Calculated properties

According to HSE, the ZnSc2Mg(110) surface (space group #123) (thickness t = 7.0 Å) has an electron work function of 3.62 eV.
At the DFT-LDA level, the SnHgCa(10-10) surface (space group #186) (thickness t = 16.6 Å) shows an electron work function of 4.37 eV.